DFT results

Compound, Symmetry, System, Theory, Remark, Result
β-Ga2O3, -, "H–Mg complex (H(i)–Mg(Ga)), minimum-energy configuration at every charge state", HSEsol, the supercell may bias an open shell's anisotropy; not checked against measurements, "biaxial strain coefficient of the formation energy ((001) plane, tensile strain positive) in charge state +1, Fermi energy at the valence-band maximum -103 meV/%; strain derivative of the defect formation energy under uniaxial tension along [100], charge state +1, Fermi level at the VBM -42 meV/%"
ferroelectric orthorhombic HfO2, -, "Ti-for-Hf substitution (Ti(Hf)), minimum-energy configuration at every charge state", DD-r2SCAN, the supercell may bias an open shell's anisotropy; not checked against measurements, "biaxial strain coefficient of the formation energy ((001) plane, tensile strain positive) in charge state -2, Fermi energy at the valence-band maximum -65 meV/%; strain derivative of the defect formation energy under uniaxial tension along [100], charge state -2, Fermi level at the VBM 27 meV/%"
InGaZnO4, "P2/m, #10", "Li–F complex (Li(Zn)–F(O)), chemically ordered cations, lowest-energy relaxed structure in each charge state", DD-r2SCAN, the supercell may bias an open shell's anisotropy; not checked against measurements, "biaxial strain coefficient of the formation energy ((001) plane, tensile strain positive) in charge state +1, Fermi energy at the valence-band maximum -15 meV/%; strain derivative of the defect formation energy under uniaxial tension along [100], charge state +1, Fermi level at the VBM -9 meV/%"
rutile GeO2, "P4_2/mnm, #136", "Cu-for-Ge substitution (Cu(Ge)), minimum-energy configuration at every charge state", r2SCAN meta-GGA, the supercell may bias an open shell's anisotropy; not checked against measurements, "dE_f/dε for biaxial strain in the (001) plane, tension positive, q = 0 -34 meV/%; formation energy change per unit tensile strain under [100] uniaxial stress, defect charge 0 -9 meV/%"
low quartz (SiO2), -, "oxygen divacancy (V(O)–V(O)), minimum-energy configuration at every charge state", DD-r2SCAN, the supercell may bias an open shell's anisotropy; not checked against measurements, "biaxial strain coefficient of the formation energy ((001) plane, tensile strain positive) in charge state -1, Fermi energy at the valence-band maximum 61 meV/%; strain derivative of the defect formation energy for uniaxial stress along [100] (tensile strain positive), charge state -1, EF at the VBM, minimum over defect orientations 18 meV/%; strain coefficient of the formation energy (tension positive) for uniaxial loading along [100] with free lateral relaxation, most positive over orientations, charge -1, Fermi level at EV 30 meV/%"
sapphire (Al2O3), -, "Cu interstitial defect (Cu(i)), minimum-energy configuration at every charge state", HSE06 hybrid DFT, the supercell may bias an open shell's anisotropy; not checked against measurements, "biaxial strain coefficient of the formation energy ((001) plane, tensile strain positive) in charge state +3, Fermi energy at the valence-band maximum 65 meV/%; strain derivative of the defect formation energy under uniaxial tension along [100], charge state +3, Fermi level at the VBM 23 meV/%"
β-Si3N4, P63/m, "O on N's site next to Si on N's site, in its lowest form at each charge", r2SCAN meta-GGA, the supercell may bias an open shell's anisotropy; not checked against measurements, "biaxial strain coefficient of the formation energy ((001) plane, tensile strain positive) in charge state -1, Fermi energy at the valence-band maximum -175 meV/%; strain derivative of the defect formation energy for uniaxial stress along [100] (tensile strain positive), charge state -1, EF at the VBM, minimum over defect orientations -117 meV/%; strain coefficient of the formation energy (tension positive) for uniaxial loading along [100] with free lateral relaxation, most positive over orientations, charge -1, Fermi level at EV 33 meV/%"
m-ZrO2, -, "Mn-for-Zr substitution (Mn(Zr)), minimum-energy configuration at every charge state", HSE06 hybrid DFT, the supercell may bias an open shell's anisotropy; not checked against measurements, "dE_f/dε for biaxial strain in the (001) plane, tension positive, q = 0 181 meV/%; formation energy change per unit tensile strain under [100] uniaxial stress, defect charge 0 33 meV/%"
rutile SnO2, P42/mnm, "Mn on Sn's site, in its lowest form at each charge", DD-r2SCAN, the supercell may bias an open shell's anisotropy; not checked against measurements, "biaxial strain coefficient of the formation energy ((001) plane, tensile strain positive) in charge state +1, Fermi energy at the valence-band maximum 110 meV/%; strain derivative of the defect formation energy under uniaxial tension along [100], charge state +1, Fermi level at the VBM 22 meV/%"
HfZrO4, "Pc, #7", "Cr-for-Hf substitution (Cr(Hf)), ordered alloy, lowest-energy configuration for each charge state", DD-r2SCAN, the supercell may bias an open shell's anisotropy; not checked against measurements, "biaxial strain coefficient of the formation energy ((001) plane, tensile strain positive) in charge state -1, Fermi energy at the valence-band maximum 35 meV/%; strain derivative of the defect formation energy under uniaxial tension along [100], charge state -1, Fermi level at the VBM 15 meV/%"
hexagonal La2O3, "P-3m1, #164", "Sc-for-La substitution (Sc(La)), minimum-energy configuration at every charge state", DD-r2SCAN, "the supercell may bias an open shell's anisotropy; unreliable, as a carrier is only weakly bound; not checked against measurements", "biaxial strain coefficient of the formation energy ((001) plane, tensile strain positive) in charge state -1, Fermi energy at the valence-band maximum 57 meV/%; strain derivative of the defect formation energy for uniaxial stress along [100] (tensile strain positive), charge state -1, EF at the VBM, minimum over defect orientations -4 meV/%; strain coefficient of the formation energy (tension positive) for uniaxial loading along [100] with free lateral relaxation, most positive over orientations, charge -1, Fermi level at EV 18 meV/%"
HfSiO4, I41/amd, "Bi on Hf's site, in its lowest form at each charge", HSE06 hybrid DFT, the supercell may bias an open shell's anisotropy; not checked against measurements, "dE_f/dε for biaxial strain in the (001) plane, tension positive, q = 0 -143 meV/%; formation energy change per unit tensile strain under [100] uniaxial stress, defect charge 0 -68 meV/%"